DFT results

We ran DFT-HSE06 on 2H-LiNbS2 in P63/mmc and found that its optical dielectric constant is 11.4, its optical refractive index is 3.37, its birefringence Δn is 1.255, its sub-gap reflectivity R is 0.294 and its electronic polarizability αe is 11.7 Å³ per formula unit. When NiScTeO6 in #102 is calculated with r2SCAN+U (remark: without LO-TO splitting), the maximum zone-center phonon frequency (no LO-TO splitting) is 759 1/cm. When Co2Si(P2O7)2 in C2/c is calculated with r2SCAN+U and HSE06, the optical dielectric constant is 2.63, the ε_ion is 3.44, the optical refractive index is 1.62, the birefringence Δn is 0.021, the sub-gap reflectivity R is 0.056 and the electronic polarizability αe is 21.1 Å³ per formula unit. We ran r2SCAN+rVV10 on ordered SrTe0.75Se0.25 in #13 (at a temperature of 600 K) and found that its phonon frequency below which 50% of the heat is carried for a grain size of 100 nm is 53 1/cm and its phonon frequency below which 90% of the heat is carried for a grain size of 100 nm is 93 1/cm. When the Sb 3d photoelectron line of ordered Ga0.25Al0.75Sb in #215 (reference: antimony, in space group 166) is calculated with DFT-r2SCAN, the EB measured from E_VBM is 527.44 eV, the XPS binding energy shift is -0.76 eV, the initial-state shift is -1.26 eV and the relaxation contribution to the binding energy shift is 0.50 eV. When electron carriers in BaGa4O7 in #176 is calculated with HSE06 with spin–orbit coupling, the Seebeck coefficient (1e+18 cm⁻³ doping, 300 K) is -347 uV/K, the Seebeck coefficient (1e+19 cm⁻³ doping, 300 K) is -162 uV/K and the Seebeck coefficient (1e+20 cm⁻³ doping, 300 K) is -49 uV/K. When SrFe2OS2 in #59 (at a temperature of 300 K) is calculated with DFT-r2SCAN, the cubic anharmonic force as a percentage of the harmonic force at classical thermal displacements is 23, the percent 4-phonon contribution to τ⁻¹ of heat-carrying phonons is 8 and the coherence contribution to lattice thermal conductivity in percent is 3. When Sr3La4O9 in #146 is calculated with DFT-r2SCAN, the electron Fröhlich coupling constant is 3.37, the Eb (electron polaron) is 165 meV, the electron polaron effective mass is 1.3 m_0 and the mean LO phonon frequency ωLO is 47 meV. When Co4MnS8 in #12 (at a temperature of 600 K) is calculated with DFT-r2SCAN (remark: metallic, and in good metals electrons carry most of the heat; the lattice part leaves out scattering by electrons, so may be too high), the phononic part of the thermal conductivity is 5.0 W/m-K, the isotopically pure lattice thermal conductivity is 5.0 W/m-K, the polycrystalline lattice thermal conductivity (100 nm grain size) is 4.0 W/m-K, the phononic thermal diffusivity is 2.0 mm²/s, the isochoric heat capacity Cv is 2.57 MJ/(m³ K) and the mode-heat-capacity-weighted average anharmonic linewidth as a percentage of frequency is 1.9. When ordered Mg0.25Zn0.75O in #31 is calculated with DFT-r2SCAN (remark: signs depend on the cell's orientation), the ionic contribution to the Pockels coefficient r33 is -0.56 pm/V, the ionic contribution to the Pockels coefficient r13 is 0.51 pm/V, the ionic contribution to the Pockels coefficient r23 is 0.51 pm/V, the ionic contribution to the Pockels coefficient r42 is 0.27 pm/V and the ionic contribution to the Pockels coefficient r51 is 0.25 pm/V. When hole transport in Zn2Mo3O8 in #186 is calculated with r2SCAN+U with spin–orbit coupling (remark: The holes are so heavy that they may hop rather than move in bands, which the calculation assumes), the Seebeck coefficient (1e+18 cm⁻³ doping, 900 K) is 872 uV/K, the Seebeck coefficient (1e+19 cm⁻³ doping, 900 K) is 674 uV/K, the Seebeck coefficient (1e+20 cm⁻³ doping, 900 K) is 476 uV/K and the Seebeck coefficient (1e+21 cm⁻³ doping, 900 K) is 277 uV/K. We ran DFT-r2SCAN on Rb2LiLa(BO3)2 in #14 (at a temperature of 300 K) and found that its upper cut-off frequency enclosing 50% of the integrated spectral thermal conductivity κ(ω) is 34 1/cm and its upper cut-off frequency enclosing 90% of the integrated spectral thermal conductivity κ(ω) is 258 1/cm.